Simulation summary

formula & symmetry & theory & electrons per atom (filled shells, Rh 4d) & band centre from the Fermi level (filled shells, Rh 4d) [eV] \\
\hline
tetragonal SrMg₈Rh₄ & I4/mmm, no. 139 & DFT-r2SCAN & 8.9 & -1.88 \\